Simulation summary

C14 HfAl2, neutral B interstitial defect (B_i), cell size N_atoms = 36 by r2SCAN+rVV10 → average DOS within approximately ±0.4 eV of the Fermi level 0.328 states/eV per atom